Calculated properties

With DFT (r2SCAN), we obtain for GaN (P63mc) (wurtzite, uniaxial strain perpendicular to the (11-20) plane, in-plane lattice parameters fixed) a true tensile stress at 18% strain of 38.7 GPa, a true tensile stress at 21% strain of 40.3 GPa, a true tensile stress at 24% strain of 41.0 GPa, a true tensile stress at 27% strain of 40.8 GPa and a true tensile stress at 30% strain of 39.8 GPa.
With DFT (r2SCAN), we obtain for S on the W site at the (112)[1-10] symmetric tilt grain boundary in C11b WSi2 (energetically preferred site, 0.82 nm² of boundary area per solute atom) a d_min(S-Si) at the S solute of 2.33 angstrom, a d_min(S-W) at the S solute of 2.57 angstrom and a Voronoi volume V_V of solute S of 16.4 Å3.
Calculations on H⁺ bound to O at the 180° (100) domain wall in orthorhombic Pca2_1 HfO2 (tetragonal order parameter of equal sign on both sides, polar layers in registry, charge q = +1, defect at (0.25, 0.75, 0.25) referred to the nonpolar parent cell, O site (CN 3), 51 Å² of wall per defect, wall moves by O shifting within its tetrahedral cation cage) with HSE06 on r2SCAN+rVV10 geometries (remark: not checked against measurements; depends on the cell's width) yield a total barrier to moving the same area of domain wall with no defect present of 0.337 eV.
Calculations on HfO2 (Pca2₁) (coherently strained (001) film, +2% biaxial, single ferroelectric domain, 1-axis long, 3-axis parallel to the fluorite-referenced polarization) with DFT (LDA) (remark: not checked against measurements) yield a stress-form piezoelectric constant (e33) of -2.03 C/m2, a stress-form piezoelectric constant (e31) of -2.21 C/m2, a stress-form piezoelectric constant (e32) of -1.58 C/m2, a stress-form piezoelectric constant (e15) of -0.43 C/m2 and a stress-form piezoelectric constant (e24) of 0.55 C/m2.
With r2SCAN-D4/SMD//B3LYP-D4, we obtain for the aqueous oxidation of the Ge-Si bond of Ge(SiH3)(OH)2-SiH3 (a cluster model of SiGe) by H2O2 with F⁻ (3 further explicit waters, etchant at 1 mol/L, its parts already together, multistep oxidation) (remark: this method missed its lab check; the change with temperature is unreliable; ωB97M-V's barriers for Ge and SiGe are far above those from measured etch rates) a decadic logarithm of the Eyring–Polanyi rate per bond in s⁻¹ at 80 °C with the pre-formed etchant complex at 1 mol dm⁻³ of 3.0.
Calculations on RuCpEt(CO)2 adsorbed on β-Si3N4(0001) with 6.0 F and 6.0 NH per nm² (coverage 0.67 per nm², intact) with RPBE-D3//r2SCAN+rVV10 (remark: not checked against measurements) yield an E_ads (negative for stable adsorption) of -0.59 eV.
Calculations on the reaction Mo* + Hhfac(g) → Mo(hfac)* + 0.5 H2(g) at the added Mo atom (originally bonded to 4 Mo) on Mo(110) + adatom (surface area of 1.75 nm² per cell) with r2SCAN+rVV10 (remark: not checked against measurements; a state may be metastable) yield a ligand uptake energy (negative = exothermic) of -3.88 eV.
Calculations on Nb4B3C2 (Cmcm) (r2SCAN cell and atomic positions, with b > a > c) with DFT (PBEsol) yield a specific Sharvin conductance, (111) plane of 0.412 ×10¹⁵ S/m².